First-principles data

With PET-MAD-S 1.6 (machine-learned potential), we obtain for Al2As3In in P3m1 an elastic constant C44 of 30.12 GPa.
Calculations on MoReS2Se2 in P-6m2 with PBE+D3(BJ) yield an a of 3.151 Å, a c-axis lattice parameter of 12.52 Å, a density of 7.778 g/cm^3, a mean NN distance of 2.468 Å, a distance from molybdenum to the closest atom in its first coordination shell of 2.403 Å and a first-shell Mo bond distance (max.) of 2.403 Å.
Calculations on AlGeLaO6Ti in F-43m with MACE-MPA-0 (machine-learned potential) yield a formation energy of -2.80 eV/atom.
With rev-vdW-DF2, we obtain for CGePb2 in P-6m2 a density of 7.898 g/cm^3, a mean NN distance of 2.638 Å, an a of 4.569 Å, a c-axis lattice parameter of 5.803 Å and a ⟨d_NN⟩ (Pb site, 3-fold coordination) of 2.638 Å.
With r2SCAN+rVV10, we obtain for O8Ru3W in P2/m ((001)-plane biaxial strain: +3%) (remark: doubtful: the average over energy may be far from the value at the Fermi level itself, and can even change the other way) a DOS within ~0.4 eV of E_F of 0.549 states/eV per atom.
With mBJ, we obtain for 2H-CuAlO2 in P63/mmc a calculated bandgap of 2.19 eV.
Calculations on S4SbV in P3m1 ((0001)-plane biaxial strain: -1%) with PBE+D3(BJ) yield a DOS within ~0.2 eV of E_F of 0.481 states/eV per atom, a spin polarisation in the vicinity of the Fermi level of 42.51 %, a maximum local spin moment of 1.131 μB, an E(ε) − E(0) of 1.813 meV/atom and a ⟨σ_∥⟩ (tension positive) of -1.537 GPa.
With GGA-PBEsol, we obtain for CrN2Nb in P-6m2 (in the ferromagnetic phase) (remark: doubtful) a spin polarisation in the vicinity of the Fermi level of 34.50 %.
Calculations on Hf3Se8Te2V2 in P3m1 (+0.75% uniaxial deformation along [1-100]) with PBE+D3(BJ) yield a mean strain normal to the load axis of -0.178 %.
With HSE06@PBE, we obtain for Cd2Cl6Zn in C2/m (+1.6% biaxial (010) strain at constant perpendicular cell length) a calculated lowest direct band-gap energy E_dir of 5.000 eV.
Calculations on cubic SrTiO3 in Pm-3m with GW (G0W0@PBEsol) yield a calculated bandgap of 3.44 eV. Measurements on SrTiO3 (Pm-3m) find a band gap of 3.18 eV (cubic perovskite).
With PW91, we obtain for O6Pb2SnTi in P4/mmm an orientationally averaged effective hole mass (harmonic average) of 0.486 m0.
Calculations on TaWCrC in P-3m1 (P-3m1 order with 0% unlike pairs) with MACE-MPA-0 (machine-learned potential) yield a volume of 13.4 Å^3/atom.
With DFT-LDA, we obtain for MoGeSi in I4mm (+1.6% biaxial strain in the (001) plane) (remark: doubtful: the average over energy may be far from the value at the Fermi level itself, and can even change the other way) a DOS within ~0.2 eV of E_F of 0.110 states/eV per atom.
Calculations on CGeSi2 in R3m (+3% uniaxial deformation along [0001]) with GGA-PBEsol (remark: doubtful) yield a mean magnitude of the group velocity on the Fermi surface of 8.631 10⁵ m/s.
Calculations on cubic CsO4Cl in F-43m (-1% uniaxial strain along [110]) with PBE+D3(BJ) (remark: doubtful) yield an orientationally averaged effective hole mass (harmonic average) of 4.185 m0.